Calculated properties

RPBE predicts that Ru-vacancy-assisted migration of Ru-site Ga in hcp elemental ruthenium (path: the lowest for long-range travel) (remark: a rival form or path lies close; the same calculation in PBEsol missed its lab check) has a lowest principal value of the migration dipole tensor, P_saddle − ⟨P_ground⟩ with the ground state averaged over its orientations (positive when it dilates the lattice) of -1.1 eV, a middle principal value of the elastic dipole difference between the transition state and the orientational average of the ground state, positive for expansion of 3.6 eV and a largest principal value of the saddle-point elastic dipole tensor relative to the orientationally averaged ground-state dipole tensor (positive for lattice expansion) of 9.7 eV.
optB88-vdW//r2SCAN+rVV10 predicts that an inhibitor layer of HCOOH (bound by HCOOH + OH* → CHO2* + H2O) on amorphous SiO2 surface with an OH density of 4.1 nm⁻² (A = 1.45 nm² per cell) (remark: r2SCAN+rVV10 missed its lab check on layers' densities and losses; one patch of a glass that a learned potential made; the slab has a lower form) has a reaction energy per additional molecule on increasing the coverage from 0 to 0.7 nm⁻² of -0.08 eV, a reaction energy per additional molecule on increasing the coverage from 0.7 to 1.4 nm⁻² of 0.13 eV, a reaction energy per additional molecule on increasing the coverage from 1.4 to 2.1 nm⁻² of 0.26 eV, a reaction energy per additional molecule on increasing the coverage from 2.1 to 2.8 nm⁻² of 0.26 eV and a reaction energy per additional molecule on increasing the coverage from 2.8 to 3.4 nm⁻² of 0.34 eV.